K3GdCl6 (space group R-3, No. 148) was studied in r2SCAN+rVV10 shifted to the HSE06 gap, where its threshold energy for direct absorption of 1 per micrometer equals 6.64 eV, its computed blueshift of the absorption onset from the bandgap equals 0.04 eV, its threshold energy for direct absorption of 10 per micrometer equals 6.70 eV, its direct optical absorption coefficient α at λ = 589 nm equals 0.00 per μm and its ideal solar cell efficiency for a 0.5 μm thick absorber with direct absorption only equals 0.0 %.
Within r²SCAN, tetragonal YNbO4 is found to have an electron DOS mass mde of 9.3 mₑ, a NC (300 K) of 7.2e+20 per cm³, an energy separation to the next conduction band of 0.00 eV, an effective mass of a hole (m*h) of 2.8 mₑ, a density-of-states mass md* for holes of 5.5 mₑ and a NV (300 K) of 3.2e+20 per cm³.